Calculated properties

r2SCAN+rVV10 run on Co3TiS5 [C2/m] finished: atomic volume = 14.8 Å^3/atom